Simulation summary

| Compound | Space group | Functional | Hull distance [meV/atom] | Density ρ [g/cc] |
|---|---|---|---|---|
| TlNiPuCl6 | P-31c | r2SCAN+U | 56 | 4.37 |